DFT results

amorphous InGaZnO4, O atom (neighbours Ga at 1.90 Å (which has 5 O), Zn at 2.01 Å (5 O), In at 2.12 Å (6 O), Zn at 2.44 Å (4 O), In at 2.64 Å (6 O); 2.62 Å from the defect) at interstitial H (charge -1; as H on metal; nearest metals Zn at 1.6 Å, In at 2.1 Å, Zn at 2.8 Å, In at 3.0 Å and Ga at 3.3 Å)
functional: HSE06 ΔSCF on r²SCAN geometries
remark: not checked against measurements; a learned potential made the glass; usually not the lowest form at this charge; without the cell's charged background, about 0.2 eV higher per unit of positive charge
O 1s core-level binding energy shift relative to the O average in the defect-free film: -0.55 eV

gaseous Ag(mmp), mmp: 1-methoxy-2-methyl-2-propoxo
functional: ωB97M-V//PBE0-D3(BJ)
spin multiplicity 2S+1 of the electronic ground state: 1

amorphous InZnO_x (In/Zn = 1/5), O atom (bonded to 4 Zn at 1.91 to 2.17 Å), melt-quench model no. 2, without defects
functional: HSE06 on r²SCAN geometries
remark: such values missed their lab check; a learned potential made the glass
electric quadrupole coupling constant C_Q of the O-17 nucleus: 2.43 MHz

N at the asymmetric 60° grain boundary (-9 3 4)/(-5 -1 20) in C11b MoSi2, lowest arrangement found, 3.32 solute atoms per nm²
functional: PBEsol + Landauer transport
remark: the same calculation in r2SCAN missed its lab check on pure metals' clean boundaries; the solute changed the boundary's structure; sensitive to the cell, as the crystal has few channels
ΔRA relative to the clean boundary: 6.9 fΩ m²
Sharvin-corrected specific resistance: 25.4 fΩ m²
R̄ (incident from (-9 3 4) grain): 76.1 %
R̄ (incident from (-5 -1 20) grain): 80.4 %
Landauer–Büttiker conductance per unit area: 0.03082 ×10¹⁵ S/m²

CsCl-type SrCd, structure optimized with r2SCAN
functional: PBEsol
Sharvin conductance per unit area through the (001) plane: 0.457 ×10¹⁵ S/m²
Sharvin conductance per unit area through the (110) plane: 0.507 ×10¹⁵ S/m²
Sharvin conductance per unit area through the (111) plane: 0.535 ×10¹⁵ S/m²

the gas-phase dissociation HfCp2(OMe) → HfCp2 + OCH3
functional: ωB97M-V//ωB97X-D3(BJ)
remark: not checked against measurements; a ground state's spin is unsure
BDE at 0 K: 5.06 eV

isolated neutral Ne–Cu diatomic system, lowest state identified, spin-unrestricted SCF
functional: scalar-relativistic r²SCAN
⟨S²⟩ value at R = 1.6 Å: 0.75
⟨S²⟩ value at R = 1.8 Å: 0.75
⟨S²⟩ value at R = 2 Å: 0.75
⟨S²⟩ value at R = 2.2 Å: 0.75
⟨S²⟩ value at R = 2.4 Å: 0.75
⟨S²⟩ value at R = 2.6 Å: 0.75

palladium (Pd) (space group Fm-3m, #225), shear plane (111), shear direction [11-2], remaining stresses zero
functional: PBEsol
shear component of the Cauchy stress at an imposed shear strain of 1.4%: 0.49 GPa
shear component of the Cauchy stress at an imposed shear strain of 3.5%: 1.07 GPa
shear component of the Cauchy stress at an imposed shear strain of 7%: 1.65 GPa
shear component of the Cauchy stress at an imposed shear strain of 10.5%: 1.92 GPa
shear component of the Cauchy stress at an imposed shear strain of 14%: 2.15 GPa
shear component of the Cauchy stress at an imposed shear strain of 17.5%: 2.37 GPa

wurtzite zinc oxide, Co_Zn defect, charge 0, spin 3/2, about C3v symmetry, nucleus: O with 4 Zn at 1.97 to 1.98 Å, 4.98 Å from the atom with the most spin, mean of 9 alike
functional: HSE06
Fermi contact hyperfine coupling a_iso of ¹⁷O: -0.40 MHz
¹⁷O anisotropic HFCC A_aniso (A∥ = A_iso + 2A_aniso): -0.14 MHz
¹⁷O quadrupolar coupling constant CQ: 0.07 MHz
integrated spin magnetization in the atom's Voronoi volume: 0.001 electrons
integrated p spin density inside the atomic PAW sphere: 0.001 electrons

bare Cu(111) surface, reaction [C2F3O2]* + HfCp(NMe2)3 → NMe2* + [C2F3O2]Hf(C5H5)(NMe2)2* (HfCp(NMe2)3 = (cyclopentadienyl)tris(dimethylamido)hafnium) at a full inhibitor layer of CF3COOH (bound by CF3COOH → C2O2F3* + ½ H2; 6.1 per nm²), less one molecule per cell,, supercell area 1.48 nm², p_gas = 10 Pa
functional: transition-state theory on optB88-vdW//r²SCAN+rVV10
remark: not checked against measurements; from a constrained structure, not a true saddle; the adsorbed precursor is ionized, so this holds only at about one per cell; with estimated vibrations
log10 of net reaction events per site per second at 150 °C, disregarding competing reactions: -8.2
log10 of net reaction events per site per second at 250 °C, disregarding competing reactions: -7.1
log10 of net reaction events per site per second at 350 °C, disregarding competing reactions: -6.3

gas-phase reaction [Pb(NMe2)2]2 → 2 Pb(NMe2)2
functional: CCSD(T)//PBE0-D3(BJ)
remark: not checked against measurements
enthalpy of dissociation at 298 K: 154.1 kJ/mol

gas-phase reaction e + NbF5(OH2) → H2O⁺ + NbF5 + 2e
functional: r²SCAN-D4//ωB97X-D3(BJ)
remark: not checked against measurements
minimum energy thermochemically required for the reaction at 0 K: 13.14 eV

the gas-phase dissociative ionization e⁻ + AlCl(NH2)2 → Al(NH2)2 + Cl⁺ + 2 e⁻
functional: CCSD(T)//ωB97X-D3(BJ)
remark: not checked against measurements
minimum energy thermochemically required for the reaction at 0 K: 18.14 eV

aqueous conversion of [ScCl2(H2O)5]⁺ (pentagonal bipyramidal, singlet) to [ScCl2(H2O)4]⁺ (octahedral, singlet), stoichiometry completed with H₂O(l)
functional: r²SCAN-D4/SMD//B3LYP-D4 with no outer waters
remark: not checked against measurements
ΔG⦵ at 25 °C: -15.0 kJ/mol

Re3N (space group P-6m2, #187), structure optimized with r2SCAN
functional: r²SCAN + spin-orbit coupling + Boltzmann transport with a constant mean free path
remark: the same calculation in r2SCAN missed its lab check
apparent carrier conc. n_Hall at 295 K (from magnitude of avg. RH): 13.2 ×10²² cm⁻³
295 K Hall mobility per nm of MFP: 0.548 cm²/(V s)

Si(100)-(2×1):H with one H on each dimer atom, etch step (*Si)SiCl3 + Cl2(g) → *SiCl + SiCl4(g) (Cl2 breaking the last Si-Si back bond; once the site has reacted with 2 HCl), surface area of 1.18 nm² per cell
functional: r²SCAN+rVV10
remark: not checked against measurements; a ligand bridges two atoms, which the equation doesn't show; other bonds change too
ΔEr from isolated reactants to desorbed products: -1.25 eV

bcc W(110) under a thin melt-quenched Al2O3 layer, layer of 48 atoms per nm², mean of 2 samples, 114 Å² surface cell
functional: PBEsol + spin-orbit coupling + Boltzmann transport
remark: the same calculation in r2SCAN missed its lab check; a learned potential made the layer
diffuse scattering fraction 1 - p (0 for specular scattering): 0.570
one surface's contribution to (ρ − ρ0)d in a thick film, averaged over all current directions: 8.99 μΩ cm nm
thickness-normalised excess resistivity Δρ·d for one surface of a thick film, current in the [001] direction: 9.94 μΩ cm nm
thickness-normalised excess resistivity Δρ·d for one surface of a thick film, current in the [1-10] direction: 8.04 μΩ cm nm

TiN (100), bare, reaction MoCl5 → MoCl4* + Cl* at a full inhibitor layer of butyltrihydroxysilane (bound by Si(nBu)(OH)3 → SiC4H11O3* + ½ H2; 5.6 per nm²), less one molecule per cell,, A = 1.78 nm² per cell
functional: rev-vdW-DF2//r²SCAN+rVV10
remark: not checked against measurements; a product has no bond to the surface, and might desorb
reaction energy from the separated reactants to the adsorbed products: -1.76 eV

Ge dangling bond (backed by three Ge) with added H near the interface of GeO2 on Ge(001) (model 2), 2.3 angstroms inside the germanium from interface 1
functional: r2SCAN
remark: one site in one model; a lower structure may be missing; not checked against measurements
energy of passivation with H2 molecules as the source or sink of atoms (EF midway between the Ge VBM and CBM, negative if exothermic): -0.48 eV

isolated neutral Pd–Bi diatomic system, Pd → Bi (at rest), vs. E_lab, classical scattering on the repulsive part of V(r), lowest state found
functional: scalar-relativistic r²SCAN
remark: not checked against measurements
nuclear stopping cross section per target atom at a projectile energy of 151 eV: 389 eV Å²
nuclear stopping cross section per target atom at a projectile energy of 453 eV: 774 eV Å²
nuclear stopping cross section per target atom at a projectile energy of 1509 eV: 1490 eV Å²
nuclear stopping cross section per target atom at a projectile energy of 4528 eV: 2500 eV Å²

(0001) facet of LaF3, ligand transfer F* + SiBr4 → Br* + SiFBr3, which hands Br to a top La atom (originally bonded to 9 F), surface area of 1.33 nm² per cell
functional: RPBE//r²SCAN+rVV10
remark: r2SCAN+rVV10 missed its lab check on barriers
activation energy Ea, referenced to the adsorbed state: 0.65 eV
ΔETS (relative to the separated reactants): 0.99 eV
reverse activation barrier relative to the adsorbed products: 1.06 eV
overall barrier including desorption (largest rise from any state to a later one): 0.99 eV

gas-phase dissociative electron attachment e⁻ + SeH(OMe) → SeH + OCH3⁻
functional: ωB97M-V//ωB97X-D3(BJ)
remark: not checked against measurements
minimum energy thermochemically required for the reaction at 0 K: 0.60 eV

gas-phase reaction Mo(OMe)4 → Mo(OMe)3 + OMe
functional: a collision-limit estimate on PBE0-D3(BJ)
remark: not checked against measurements; a ground state's spin is unsure
upper-limit estimate of log10(k∞ / s⁻¹) at T = 200 °C: -11.6
upper-limit estimate of log10(k∞ / s⁻¹) at T = 300 °C: -6.1
upper-limit estimate of log10(k∞ / s⁻¹) at T = 400 °C: -2.3

monoclinic HfO2(-111) fluorinated to 18.3 F atoms/nm², C atom (bonded to H, N and C; one of 2 alike) of intact adsorbed pyridine, adsorbed at an areal density of 0.76/nm²
functional: PBEsol ΔSCF on r²SCAN+rVV10 geometries
remark: its lab check passed, but had no case like this; the surface is metastable, as it has a lower form; a bond of the surface opens
C 1s BE (vs. E_vac of the adsorbate-free surface, one-point calibration to experiment): 292.14 eV